First-principles data

Calculations on Ag2IPPb (space group P3m1) with LDA yield an E_form of -0.14 eV/atom.
Calculations on O3SiZn (space group Ibam) with PBE yield an E_form of -2.25 eV/atom. In the lab, O3SiZn (phase not stated) shows a formation enthalpy of -306.95 kcal/mol (298 K).
Calculations on Au4Ga3In5 (space group P-43m) with AM05 (remark: doubtful: it includes the strain energy of another functional's geometry) yield an E_form of -0.21 eV/atom.
Calculations on Ag6MgP4 (space group P-6m2) with PBEsol yield an E_form of 0.12 eV/atom.
Calculations on Cd3HgS2Se2 (space group P3m1) with PBE yield an E_form of -0.54 eV/atom.
Calculations on SnPSe3 (space group P21/c) with PBE yield an E_form of -0.25 eV/atom.
Calculations on trigonal Ge2Sb2Te5 with PET-OMat-S (machine-learned potential) (remark: doubtful: it includes the strain energy of another functional's geometry) yield an E_form of -0.11 eV/atom. As measured, it has a formation enthalpy of -96.16 kJ/mol (layered tetradymite-like, 298 K, silver-saturated, extrapolated from 455-505 K, EMF of galvanic cells).
Calculations on Cu3O4Zn (space group Cmmm) with MACE-MPA-0 (machine-learned potential) yield an E_form of -0.75 eV/atom.
Calculations on SnPbZr2O6 (space group P4/mmm) with PBE yield an E_form of -2.40 eV/atom.
With rSCAN, we obtain for AlO6RuSc2 (space group R3) (remark: doubtful: it includes the strain energy of another functional's geometry) an E_form of -2.95 eV/atom.
Calculations on Co6Ge6Mg (space group P6/mmm) with SevenNet-l3i5 (machine-learned potential) yield an E_form of -0.26 eV/atom.
With SevenNet-l3i5 (machine-learned potential), we obtain for NiSi2 (space group Fm-3m) an E_form of -0.36 eV/atom. Measurements on it find a formation enthalpy of -0.325 eV/atom (298 K).
With LDA, we obtain for GeSb2Se4 (space group R-3m) (remark: doubtful: it includes the strain energy of another functional's geometry) an E_form of -0.09 eV/atom.
With vdW-DF-cx, we obtain for K3O8Ta (space group I-42m) an E_form of -1.68 eV/atom.
Calculations on GeIr3Pd3Si2 (space group P-6) with PBE (remark: doubtful: it includes the strain energy of another functional's geometry) yield an E_form of -0.44 eV/atom.
With MACE-MPA-0 (machine-learned potential), we obtain for AgLiSe (space group P4/nmm) an E_form of -0.59 eV/atom.